Calculated properties

Within BLYP, the (110) face of CdLi (Fd-3m) (9.2 Å thick film) (remark: doubtful: it includes the strain energy of another functional's geometry) is found to have a specific surface energy of 0.47 J/m2.
Within r²SCAN+D3(BJ)-ATM, the (10-10) face of MgCd5S5Se (P31m) (18.6 Å thick film) (remark: doubtful: it includes the strain energy of another functional's geometry) is found to have a specific surface energy of 0.52 J/m2.